Simulation summary

trigonal Mn2TiO6 (#162) was studied in r2SCAN+U and HSE06, where its highest polar longitudinal frequency equals 797 cm-1.